First-principles data

Compound  Symmetry  System  Functional  Remark  Result
trigonal In2Rh3Mg  P-3m1, no. 164  -  r2SCAN  -  mean density of states in a window of roughly ±0.4 eV centred on EF 0.282 states/eV per atom
rhombohedral ordered W0.875Mo0.125  R-3m, no. 166  point defect V_W⁰ (site 2 of 3), 32-atom cell  HSE06  doubtful  mean density of states in a window of roughly ±0.4 eV centred on EF 0.330 states/eV per atom
tetragonal CuRu2Nb  P4/mmm, no. 123  point defect Cu_Nb⁰, 32-atom cell  HSEsol  -  mean density of states in a window of roughly ±0.4 eV centred on EF 0.667 states/eV per atom
hexagonal CuNiSr2As2  P-6m2, no. 187  point defect V_As⁰ (next to 3 Ni), 24-atom cell  SG4  doubtful  mean density of states in a window of roughly ±0.4 eV centred on EF 0.456 states/eV per atom
Hf2Ta2Se7Te  Pm  neutral Ta vacancy (site 2 of 2), 24-atom cell  r2SCAN+D3(BJ)  -  mean density of states in a window of roughly ±0.4 eV centred on EF 0.299 states/eV per atom
hexagonal Zn3CuNb2  P63/mmc, no. 194  -  r2SCAN+D3(BJ)  -  mean density of states in a window of roughly ±0.4 eV centred on EF 0.792 states/eV per atom
Eu2SO6  C2/c  -  r2SCAN  -  mean density of states in a window of roughly ±0.4 eV centred on EF 0.345 states/eV per atom; degree of spin polarisation around EF 99.96 %; maximum spin magnetic moment on a single atom 6.057 μB
orthorhombic NbTa4TiC6  Pmm2, no. 25  point defect Sn_Nb, 1 in 4  r2SCAN  -  mean density of states in a window of roughly ±0.4 eV centred on EF 0.301 states/eV per atom
cubic Sc3ZrN4  Pm-3m, no. 221  -  LDA  -  mean density of states in a window of roughly ±0.4 eV centred on EF 0.153 states/eV per atom
Au2InGa2  P63/mmc  neutral Ga-on-In antisite, 30-atom cell  r2SCAN  -  mean density of states in a window of roughly ±0.4 eV centred on EF 0.312 states/eV per atom
monoclinic VMo3S6Se2  Cm, no. 8  neutral vanadium self-interstitial, 24-atom cell  r2SCAN+rVV10  doubtful: the cells may differ in a second way, such as a distortion that only some of them made, so their differences needn't come from the stated change  mean density of states in a window of roughly ±0.4 eV centred on EF 0.257 states/eV per atom
YRhAl4Ge2  R-3m  -  HSE06  -  mean density of states in a window of roughly ±0.4 eV centred on EF 0.204 states/eV per atom
cubic CoFe2Ge  F-43m, no. 216  point defect Rh_Fe (next to 4 Fe and 4 Ge), 1 in 16  SOGGA  -  mean density of states in a window of roughly ±0.4 eV centred on EF 0.642 states/eV per atom; degree of spin polarisation around EF -9.57 %; total spin magnetic moment of the cell 41.03 μB; maximum spin magnetic moment on a single atom 2.714 μB
Sc3ZnGa2  P-3m1  Pb substituting for Ga (site 2 of 3), 1 in 12  r2SCAN  -  mean density of states in a window of roughly ±0.4 eV centred on EF 0.522 states/eV per atom
rhombohedral SnAu2Mg4  R-3m, no. 166  point defect V_Sn⁰, 28-atom cell  optB88-vdW  -  mean density of states in a window of roughly ±0.4 eV centred on EF 0.341 states/eV per atom
tetragonal AgPt4Te8  I-4m2, no. 119  point defect Se_Te (4-fold site), 1 in 16  r2SCAN  -  mean density of states in a window of roughly ±0.4 eV centred on EF 0.390 states/eV per atom
tetragonal FeW2B2  P4/mbm, no. 127  point defect C_B, 1 in 12  HISS  -  mean density of states in a window of roughly ±0.4 eV centred on EF 0.312 states/eV per atom; degree of spin polarisation around EF 21.55 %; total spin magnetic moment of the cell 16.79 μB; maximum spin magnetic moment on a single atom 2.717 μB
cubic Al4Ru7CoTa4  P-43m, no. 215  -  r2SCAN  -  mean density of states in a window of roughly ±0.4 eV centred on EF 0.102 states/eV per atom; degree of spin polarisation around EF 70.22 %; maximum spin magnetic moment on a single atom 1.285 μB; ΔE_mix vs. Fm-3m TaCo2Al and Fm-3m TaRu2Al 19.48 meV per atom
tetragonal Bi2Sc2K2Se  I4/mmm, no. 139  point defect Sb_Se, 1 in 5  OFR2  -  mean density of states in a window of roughly ±0.4 eV centred on EF 0.283 states/eV per atom
RuO2  Pa-3  S substituting for O, 1 in 32  TM  -  mean density of states in a window of roughly ±0.4 eV centred on EF 0.535 states/eV per atom
B2 RuV  Pm-3m, no. 221  point defect Y_V, 1 in 16  MS-B86bl  doubtful  mean density of states in a window of roughly ±0.4 eV centred on EF 1.344 states/eV per atom
cubic ZnCu2Zr  Fm-3m, no. 225  -  LDA  -  mean density of states in a window of roughly ±0.4 eV centred on EF 0.383 states/eV per atom
monoclinic Cu16AgLi  C2/m, no. 12  -  WC  -  mean density of states in a window of roughly ±0.4 eV centred on EF 0.289 states/eV per atom
tetragonal Al4Ga2PdY  P4/mmm, no. 123  -  MS1  -  mean density of states in a window of roughly ±0.4 eV centred on EF 0.211 states/eV per atom
Ca2In8Sn  Cmmm  Pb substituting for In (site 3 of 3), 1 in 24  LDA  -  mean density of states in a window of roughly ±0.4 eV centred on EF 0.510 states/eV per atom
tetragonal Zn3Hf5  P4/mmm, no. 123  point defect V_Hf⁰ (14-fold site), 32-atom cell  MS-B86bl  -  mean density of states in a window of roughly ±0.4 eV centred on EF 0.720 states/eV per atom
FeB  Cmcm  Li substituting for Fe, 1 in 12  r2SCAN  -  mean density of states in a window of roughly ±0.4 eV centred on EF 0.441 states/eV per atom; degree of spin polarisation around EF -42.23 %; total spin magnetic moment of the cell 20.21 μB; maximum spin magnetic moment on a single atom 2.174 μB
monoclinic Zn2Pt3La2  P21/m, no. 11  point defect Ga_Zn, 1 in 8  r2SCAN  -  mean density of states in a window of roughly ±0.4 eV centred on EF 0.507 states/eV per atom
trigonal Ti3Hf3C2N4  P3m1, no. 156  -  r2SCAN+SOC  -  mean density of states in a window of roughly ±0.4 eV centred on EF 0.312 states/eV per atom
tetragonal Ni2ScP2  I4/mmm, no. 139  point defect Sc_Ni⁰, 25-atom cell  vdW-DF2  -  mean density of states in a window of roughly ±0.4 eV centred on EF 0.422 states/eV per atom
hexagonal Au5La  P6/mmm, no. 191  -  MN15-L  -  mean density of states in a window of roughly ±0.4 eV centred on EF 0.537 states/eV per atom
orthorhombic VTiCSi  Pmm2, no. 25  point defect v_C⁰, 32-atom cell  optB88-vdW  -  mean density of states in a window of roughly ±0.4 eV centred on EF 0.695 states/eV per atom